* Nb3MoN4 [P-6m2]: SevenNet-0 (machine-learned potential) volume 10.8 Å³ per atom